{"formula": "rhombohedral Bi2Te3", "sg": "R-3m", "case": "electrons", "xc": "r2SCAN + spin-orbit coupling", "remark": "The undoped crystal's own electrons and holes change the coefficient by 10 μV/K or more up to 10¹⁹ per cm³ at 300 K, up to 10¹⁹ at 600 K and up to 10²⁰ at 900 K, and the second set's often at heavier doping and lower temperature too. Those values, of which some even have their sign reversed, hang on the gap, and on giving electrons and holes the same relaxation time. r2SCAN usually makes a gap too narrow. HSE06 gives these bands a gap of 0.09 eV", "S (900 K, doping 1e+18 cm⁻³) [uV/K]": 11, "S (900 K, doping 1e+19 cm⁻³) [uV/K]": -6}
{"formula": "K3ZrS3", "sg": "C2/m", "xc": "r2SCAN+rVV10 shifted to the HSE06 gap", "direct absorption coefficient at 589 nm [per μm]": 3.5}